We ran r2SCAN+rVV10 on Ga and La co-doped wurtzite AlN (16.7% and 16.7% of cation sites, respectively) (σ = 0, single SQS configuration, Al32Ga8La8N48) and found that its average Born effective charge of Al perpendicular to the c axis is 2.62 e, its mean Z*∥(Al), parallel to c is 2.73 e, its average Born effective charge of Ga perpendicular to the c axis is 2.63 e, its mean Z*∥(Ga), parallel to c is 2.75 e, its average Born effective charge of La perpendicular to the c axis is 3.87 e and its mean Z*∥(La), parallel to c is 3.89 e. We ran HSE06 on r2SCAN geometries on an O atom (bonded to 5 Zn; 3.43 Å from the defect) at interstitial H (charge -1; as H on metal; nearest metals Ga at 1.6 Å, Zn at 2.0 Å, Zn at 2.8 Å, Zn at 2.9 Å and Zn at 3.1 Å) in amorphous Ga-Zn-O with Ga:Zn = 1:5 (remark: such values missed their lab check; a learned potential made the glass; usually not the lowest form at this charge; includes a lasting rearrangement of the glass; the sign means little, as η is near 1) and found that its ¹⁷O quadrupole coupling C_Q (eQV_zz/h) is 1.75 MHz. When t-phase ZrO2 (P42/nmc) with 9.38% Mg (cation-site basis) and 4.69% compensating O vacancies (O-site basis) (σ = 0, single SQS configuration, Zr29Mg3O61) is calculated with DFT-HSE06 (remark: not checked against measurements; the tetragonal cell is distorted, and is tetragonal only on average), the mean electronic dielectric constant is 4.53. We ran ωB97M-V/C-PCM//B3LYP-D4 on the Ge–N bond-breaking reaction of Ge(OH)3-NH2 (a cluster representing an oxidized germanium nitride surface) with F⁻ in water (3 additional explicit water molecules, 1 M etchant, associative mechanism) (remark: this method missed its lab check; the change with temperature is unreliable) and found that its base-10 logarithm of the per-bond Eyring rate in s⁻¹ at 80 °C and an etchant concentration of 1 mol L⁻¹ is 6.6. We ran DFT-HSE06 on the Ni_i defect in beta-carborundum (remark: a lower state may be missing; less sure for a partly filled d or f shell; this method missed its lab check) and found that its charge-state transition level (+1/0) referenced to the VBM is 0.66 eV and its charge-state transition level (+1/0) under the CBM is 1.57 eV. We ran r2SCAN+rVV10 on a surface Si atom (bonded to H, 3 Co and Si; level with the adsorbate-free surface's top heavy atom) beside reacted H2 (split into 2 × H (on Co and Si)) on adsorbate-free CoSi2(111) cut to expose an intact Si-Co-Si sandwich layer (coverage 0.91 × 10¹⁴ cm⁻²) (remark: other products may be lower) and found that its d(Si–H) is 1.68 Å, its shortest Si-Co bond distance is 2.21 Å, its Si-Co bond length (max) is 2.31 Å and its bond length d(Si-Si) is 2.57 Å. When the Cl_N defect in sinoite (disilicon dinitride oxide) is calculated with DD-RSH-CAM (remark: the host's gap may be too wide), the charge-state transition level (+2/0) referenced to the VBM is 3.79 eV and the charge-state transition level (+2/0) under the CBM is 4.32 eV. When the gas-phase ion-pair dissociation e⁻ + CH3Br → CH2Br⁺ + H⁻ + e⁻ is calculated with CCSD(T)//ωB97X-D3(BJ) (remark: not checked against measurements), the minimum energy thermochemically required for the reaction at 0 K is 12.10 eV. We ran r2SCAN+rVV10 on the (100) 180° domain wall in orthorhombic Pca21 Zr0.75Hf0.25O2 (with the tetragonal pattern kept and the polar layers in register, cations ordered with one Hf in each 12-atom cell) (remark: not checked against measurements) and found that its theoretical electronic band gap (of a single domain, on the supercell's k-mesh) is 4.5 eV, its theoretical electronic band gap (with the walls, on the supercell's k-mesh) is 4.3 eV, its valence band edge relative to the single-domain value is 0.09 eV and its conduction band offset relative to a single domain is -0.12 eV. We ran DD-RSH-CAM on the F_i defect in α-quartz germanium(IV) oxide (remark: this charge state isn't settled) and found that its shortest F–Ge separation, defect charge 0 is 1.74 Å and its shortest F–Ge separation, defect charge -1 is 1.94 Å. We ran r2SCAN molecular dynamics on the recoil ejection of O from the surface of rearranged form of bare monoclinic HfO2(001) (PKA: outermost O with 2 O–Hf bonds to the surface, E_PKA = 10.43 eV, direction: outward normal, cell: 1.06 nm², temperature: 0 K, one trajectory) and found that its elevation of O relative to its starting height at an elapsed time of 4.94 fs is 0.54 Å, its elevation of O relative to its starting height at an elapsed time of 10.77 fs is 1.07 Å, its elevation of O relative to its starting height at an elapsed time of 17.06 fs is 1.50 Å, its elevation of O relative to its starting height at an elapsed time of 26.51 fs is 2.03 Å, its elevation of O relative to its starting height at an elapsed time of 38.19 fs is 2.55 Å and its elevation of O relative to its starting height at an elapsed time of 52.41 fs is 3.06 Å. We ran r2SCAN+rVV10 on H2Se precursor or reactant on an unpassivated α-Al2O3(0001) surface (associative (non-dissociative) adsorption at 0.73 nm⁻²) (remark: at best metastable, as a reacted form is lower in r2SCAN+rVV10) and found that its closest bonding distance of adsorbate Se to surface Al is 2.56 Å and its largest-magnitude change in Se-H bond length on adsorption (signed) is 0.040 Å. When the Σ13 (510)[001] symmetric tilt grain boundary in bcc Mo is calculated with r2SCAN + Landauer transport (remark: this method missed its lab check), the AR is 0.587 fΩ m², the average reflection probability R is 42.0 % and the area-normalized Landauer conductance is 0.7161 ×10¹⁵ S/m². When the pre-reactive complex in the gas-phase reaction of MoF6 with (CH3)2NNH2 forming Mo(CH3N(CH3)NH)F5 and HF (S = 0) is calculated with ωB97M-V//ωB97X-D3(BJ) (remark: not checked against measurements), the H_rel (298 K, separated reactants as zero) is -66.7 kJ/mol. When an O atom (neighbours Zn at 1.93 Å (which has 4 O), Zn at 2.00 Å (4 O), Zn at 2.02 Å (4 O), In at 2.33 Å (6 O); 3.11 Å from the defect) at an O vacancy (charge +1; the missing O was bonded to 2 In and 2 Zn; nearest metals In at 1.8 Å, Zn at 2.3 Å, Zn at 2.6 Å, In at 2.6 Å and Zn at 3.3 Å) in amorphous In-Zn-O with In:Zn = 2:1 is calculated with HSE06 on r2SCAN geometries (remark: not checked against measurements; a learned potential made the glass; it may ionize in a larger cell; this form is never the stable one in HSE06), the ¹⁷O isotropic hyperfine coupling constant is -52.3 MHz, the ¹⁷O hyperfine tensor eigenvalue closest to zero is -35.7 MHz, the ¹⁷O hyperfine tensor eigenvalue of second-largest magnitude is -35.9 MHz and the largest-magnitude principal value of the ¹⁷O hyperfine tensor is -85.4 MHz. We ran detailed balance with unit sticking on r2SCAN+rVV10//rev-vdW-DF2 on SiH(CH3)3_ads on ruthenium (0001) (remark: the same calculation in rev-vdW-DF2 missed its lab check on binding energies) and found that its log10 of the thermal desorption rate constant k_des in s⁻¹ at 200 °C is 9.6, its log10 of the thermal desorption rate constant k_des in s⁻¹ at 300 °C is 10.5 and its log10 of the thermal desorption rate constant k_des in s⁻¹ at 400 °C is 11.1. We ran ωB97X-D3(BJ) on the product complex of the gas-phase ligand exchange Ru(C2H5)Cp(CO)2 + AlCl3 → RuCpCl(CO)2 + Al(C2H5)Cl2 (singlet) and found that its Al–C distance (bond formed in the reaction) is 1.94 Å and its Mayer bond order for the aluminum–carbon bond established in the course of the reaction is 1.05. When the gas-phase abstraction pathway from ZrCl4 + H to ZrCl3 + HCl is calculated with ωB97X-D3(BJ), the Hirshfeld partial charge on the Zr atom of the first product is 0.58 e, the d(H–Cl) of the new bond in the second product is 1.28 Å and the Mayer bond order of the new H-Cl bond in the second product is 0.99. We ran harmonic transition-state theory on r2SCAN+rVV10//rev-vdW-DF2 on scission of CH3NCH2* into CH2NCH2* and H* on the (100) face of the δ phase of Ni2Si terminated by Ni (axes b < a < c) (remark: the same calculation in rev-vdW-DF2 missed its lab check on barriers) and found that its log10 of the rate constant of the forward reaction in s⁻¹ at 200 °C is 6.4, its log10 of the rate constant of the forward reaction in s⁻¹ at 300 °C is 7.3, its log10 of the rate constant of the forward reaction in s⁻¹ at 400 °C is 7.9, its log10 of the reverse rate constant in s⁻¹ at 300 °C, per site at unit coverages is 9.8 and its log10 of the reactive sticking probability at 300 °C is 0.0. We ran ωB97M-V/C-PCM//B3LYP-D4 on the cleavage of the Ga–As bond by aqueous OH⁻ in the Ga(OH)2(H2O)-AsH2 cluster model of GaAs (1 further explicit water, etchant at 1 mol/L, hydrolysis) (remark: this method missed its lab check; the metal has fewer neighbors than in many solids, so may react far more easily than its film; the metal may hold too few waters; with so few waters the separated reactants lie too high, so the etchant seems too reactive; ωB97M-V's barriers on metals are below measured ones) and found that its largest free energy barrier at 25 °C measured from the reactants or any preceding minimum is 86.5 kJ/mol and its base-10 logarithm of the per-bond Eyring rate in s⁻¹ at 25 °C and an etchant concentration of 1 mol L⁻¹ is -2.4. When one NO molecule in amorphous carbon-doped silicon oxide (SiCOH) with a methyl/Si molar ratio of two thirds (represented by Si27C18O45H54) (site of lowest insertion energy in one supercell, nearest atom of the unperturbed glass 2.71 Å from its center, tightest contact O–H 2.61 Å) is calculated with r2SCAN on r2SCAN+rVV10 geometries (remark: not checked against measurements; the glass is a bond-switching model; the search can miss sites where the gas takes an electron or reacts), the E_sol (vs. free gas, < 0 if bound) is -0.09 eV. We ran HSE06 on r2SCAN+rVV10 geometries on non-polar orthorhombic (Pbcn) HfO2 with Y on 12.5% of the cation sites and Ta on 12.5% of the cation sites (stress-free, one quasi-random Hf24Y4Ta4O64 cell) (remark: not checked against measurements) and found that its highest occupied energy level vs. that of the polar Pca2_1 polymorph, aligned on the anions is -0.34 eV and its conduction-band-minimum shift from the polar Pca21 phase's value, anion-aligned is 0.28 eV. We ran a collision-limit estimate on ωB97M-V//PBE0-D3(BJ) with Lindemann falloff on the gas-phase reaction CH3N(CH3)CHCHN(CH3)CH3 → CH3N(CH3)CHCHNCH3 + CH3 (remark: not checked against measurements) and found that its log10 of the upper-bound rate coefficient in s⁻¹ (300 °C, 100 Pa N2 buffer gas) is -2.2. When Cu on B's site in cubic BAs (space group F-43m) is calculated with DD-RSH-CAM (remark: this method missed its lab check on levels), the zero-phonon line (ZPL) for electron capture at q = 0 is 1.19 eV, the Franck–Condon relaxation energy on electron trapping by the 0 charge state is 0.15 eV, the mean energy of the phonons coupled to electron capture by a center of charge 0 is 65 meV, the lower bound to the Huang-Rhys S factor for electron capture at a centre in charge state 0 is 2.3, the classical barrier for electron capture by multiphonon emission at a center of charge 0 is 1.81 eV and the PL peak position for radiative electron capture by the 0 charge state is 1.04 eV.